DFT results

[r2SCAN] InGaZnO4 quenched into the amorphous state at 3 K ps⁻¹, O atom (bonded to 1 Ga and 2 Zn; 3.88 Å from the defect) at an O vacancy holding one H (charge +1; as H on metal; the missing O was bonded to 1 Ga and 3 Zn; nearest metals Ga at 1.8 Å, Zn at 1.9 Å, Zn at 2.9 Å, Zn at 3.1 Å and Ga at 3.3 Å) (remark: such values missed their lab check; a learned potential made the glass; includes a lasting rearrangement of the glass): C_Q(¹⁷O) = 3.10 MHz, EFG asymmetry parameter η = 0.88